Simulation summary

Compound	Space group	System	Theory	Net magnetic moment [μB per atom]
NiBi2O6(001)	P4_2/mnm	4.9 Å thick	SOGGA	0.22